Computed values

crystal & method & remark & log10 of the site-normalized forward rate constant in s⁻¹ at unit coverages, 200 °C & log10 of the site-normalized forward rate constant in s⁻¹ at unit coverages, 300 °C & log10 of the site-normalized forward rate constant in s⁻¹ at unit coverages, 400 °C & log10 of the backward rate constant in site⁻¹ s⁻¹ at 300 °C and unit coverages \\
\hline
surface reaction CH₃C(O)O* + O* ⟶ CH₂C(O)O* + OH* on the Rh(100) slab & harmonic transition-state theory on rev-vdW-DF2 & this method missed its lab check on barriers & 1.8 & 3.3 & 4.4 & 4.9 \\